ωB97M-V/SMD//B3LYP-D4 predicts that the second transition state in the aqueous oxidation of the Si-H bond of Si(SiH3)(NH2)(OH)-H (a cluster model of silicon with nitrogen) by HO2⁻ (3 further explicit waters, etchant at 1 mol/L, multistep oxidation; at this point: H-O forms, Si-H breaks, O-O breaks and H transfer) (remark: probably too high, as this functional overestimates saddles with a long O-O bond) has a bond order (Wiberg) of the Si–H linkage to the departing fragment of 0.52, an IAO charge on the central Si atom of 1.29 e and an IAO partial charge of the leaving hydrogen atom of -0.20 e.
ωB97M-V/SMD//B3LYP-D4 gives the transition state in the aqueous oxidation of the Si-H bond of Si-H at a corner of a ten-atom cage cut from silicon and capped with H, as on a (111) face (a cluster model of silicon) by peracetic acid (3 further explicit waters, etchant at 1 mol/L, one-step oxidation; at this point: Si-O forms, H-O forms, Si-H breaks, O-O breaks and 4 H transfers) (remark: probably too high, as this functional overestimates saddles with a long O-O bond) a bond order (Wiberg) of the Si–H linkage to the departing fragment of 0.64, an IAO charge on the central Si atom of 0.06 e, an IAO partial charge of the leaving hydrogen atom of 0.02 e and a Wiberg bond index of the forming Si–O bond of 0.11.
ωB97M-V/SMD//B3LYP-D4 predicts that aqueous SiH-H on an edge of a ten-atom cage cut from silicon and capped with H, as on a (100) face (prior to attack on the bond marked by the dash) has a bond order (Wiberg) of the Si–H linkage to the departing fragment of 0.96, an IAO charge on the central Si atom of 0.24 e, an IAO partial charge of the leaving hydrogen atom of -0.10 e, a HOMO level of -9.508 eV and a LUMO level (possibly a diffuse orbital) of 0.382 eV.
ωB97M-V/SMD//B3LYP-D4 predicts that the first transition state in the aqueous oxidation of the Si-H bond of Si(OSiH3)2(SiH3)-H (a cluster model of silicon's native oxide) by H2O2 (3 further explicit waters, etchant at 1 mol/L, multistep oxidation; at this point: Si-O forms and H transfer) has a bond order (Wiberg) of the Si–H linkage to the departing fragment of 0.85, an IAO charge on the central Si atom of 1.18 e, an IAO partial charge of the leaving hydrogen atom of -0.20 e and a Wiberg bond index of the forming Si–O bond of 0.38.